Compound, Space group, System, Theory, Net moment [μB per atom], observed
PuCoC2, "Amm2, No. 38", -, r2SCAN+SOC, 1.15, -
Fe2Pd8Al (100), "C2/m, No. 12", film thickness 19.8 Å, DFT (LDA), 0.73, -
Co5Ni2, "C2/m, No. 12", -, DFT-PBEsol, 1.35, -
TbNiAl2 (001), "Cmcm, No. 63", film thickness 6.8 Å, DFT-PBEsol, 1.48, -
AuCrTe2 (10-10), "R-3m, No. 166", film thickness 3.4 Å, DFT-PBEsol, 0.79, -
orthorhombic LuFeO3, "Pnma, No. 62", -, DFT-HSE06, 1.00, "saturation moment per atom = 0.0108 μB (orthoferrite, in a saturating field, weak ferromagnetic moment of canted antiferromagnet)"
TiNi4Al5 (110), "P4/mmm, No. 123", film thickness 4.0 Å, DFT-PBEsol, 0.06, -
UFe2Si2 (100), "I4/mmm, No. 139", film thickness 3.9 Å, DFT (LDA), 0.00, -